Calculated properties

Calculations on a Ga atom (bonded to 5 O at 1.85 to 2.25 Å) in amorphous indium gallium oxide with an atomic In:Ga ratio of 1:1 (quenched, defect-free, sample ID 5) with LAK on r2SCAN geometries (remark: such values missed their lab check; a learned potential made the glass) yield a quadrupole coupling C_Q of ⁷¹Ga of -12.2 MHz.
Calculations on Au on Ta's site in amorphous Ni50Ta50 (mean over sites) with PBEsol on r2SCAN geometries (remark: not checked against measurements; a learned potential made the glass; only 2 sites gave a value; sites were chosen for an easy hop of the host's atom) yield a binding energy to a neighbouring Ta vacancy (positive if they attract) of 0.04 eV and a barrier to hop into a neighbouring Ta vacancy of 0.34 eV.